DFT results

rev-vdW-DF2//r2SCAN+rVV10 run on chlorinated α-Al2O3(0001), with 5.1 terminal Cl and 5.1 bridging OH per nm², etch step *AlCl + *OH + HCl(g) → *AlCl-Cl + H2O(g) (HCl turning OH into H2O), 1.37 nm² cell (remark: not checked against measurements; the product is barely a minimum) finished: reaction energy (from the separated reactants to the adsorbed products, before desorption) = 1.13 eV
LAK on r2SCAN geometries run on a-InGaZnO4 (cooling rate 270 K/ps), H atom (of a hydroxyl; nearest O at 0.967 and 2.49 Å; its O has Ga at 1.85 Å (which has 4 O), In at 2.21 Å (5 O)) at interstitial H (charge +1; as a hydroxyl; nearest metals Ga at 2.5 Å, In at 2.7 Å, Zn at 3.0 Å, In at 3.2 Å and Ga at 3.6 Å) (remark: such values missed their lab check, which had only other elements; a learned potential made the glass) finished: quadrupole coupling C_Q of ²H = 0.295 MHz, field-gradient asymmetry η = 0.07
r2SCAN+rVV10//rev-vdW-DF2 run on vaporization of 1/2 Al2Br6(s) as AlBr3(g), molecular crystal, space group P21/c, 2 formula units per primitive cell (remark: the same calculation in rev-vdW-DF2 missed its lab check on differences between like compounds) finished: static sublimation energy (no vibrations) = 107.5 kJ/mol, sublimation enthalpy at 298 K = 102.8 kJ/mol
r2SCAN+rVV10//rev-vdW-DF2 run on reaction Mo((CH3)3CN)2(N(CH3)2)* → Mo((CH3)3CN)(N(CH3)2)* + (CH3)3CN* on Mo(111) (remark: the same calculation in rev-vdW-DF2 missed its lab check) finished: activation barrier from the adsorbed reactant = 0.35 eV